formula; case; theory; remark; ¹⁷O quadrupolar coupling constant C_Q [MHz]; EFG asymmetry parameter η
amorphous InGaZnO4 of low density (5.53 g/cm³); "O atom (bonded to 1 In and 3 Zn; 2.75 Å from the defect) at an O vacancy holding two H (charge +2; as one H on metal and a hydroxyl; the missing O was bonded to 1 In, 1 Ga and 1 Zn; nearest metals Zn at 1.9 Å, In at 2.1 Å, Ga at 2.7 Å, Zn at 3.4 Å and Zn at 3.4 Å)"; r²SCAN; "such values missed their lab check; a learned potential made the glass; the sign means little, as η is near 1"; -1.53; 0.95